Calculated properties

As measured, Sr2SiS4 (P21/m) has a density of 3.18 g/cm³ (monoclinic, direct density measurement). According to r2SCAN, monoclinic Sr$_{2}$SiS$_{4}$ in #11 has a ρ of 3.19 g cm⁻³, a signed distance to the hull of all other phases (positive above) of -61 meV per atom and an energy of cohesion of 4.69 eV/atom. At the r2SCAN level, monoclinic MgCo$_{3}$O$_{6}$ in #12 shows a modulus of elasticity in shear of 85 GPa and an elastic modulus (E) of 214 GPa. According to r2SCAN+rVV10, the (101) face of monoclinic thallium(III) sulfide in #9 has a specific surface energy of 0.36 J/m^2. At the r2SCAN level, the (111) face of monoclinic Bi$_{5}$Fe$_{2}$O$_{12}$ in #12 shows a specific surface energy of 0.42 J/m^2. At the HSE06 level, trigonal Sr$_{2}$MgH$_{6}$ in #164 shows a calculated E$_{g}$^dir of 4.15 eV. At the r2SCAN level, monoclinic Zr$_{2}$CoSi$_{2}$ in #12 shows a cell volume per atom of 16.0 Å3/atom. According to r2SCAN, LaCeN2 in R-3m has an enthalpy of formation of -1.62 eV/atom. At the r2SCAN level, orthorhombic Rb$_{2}$CuVS$_{4}$ in #70 shows an incompressibility of 22 GPa. According to r2SCAN, monoclinic ScTi$_{4}$N$_{5}$ in #12 has a ρ of 5.19 g cm⁻³, a signed distance to the hull of all other phases (positive above) of 6 meV per atom, an energy of cohesion of 6.66 eV/atom and a D(E$_{F}$) of 0.35 per eV per atom. At the r2SCAN level, the (101) surface of wulfenite (PbMoO4) in I41/a shows a VBM depth below vacuum of 6.19 eV. According to r2SCAN+U, trirutile iron tellurate has a ρ of 5.72 g cm⁻³. At the r2SCAN level, orthorhombic BiGaO$_{3}$ in #54 shows a net magnetization of 0.00 Bohr magnetons per atom.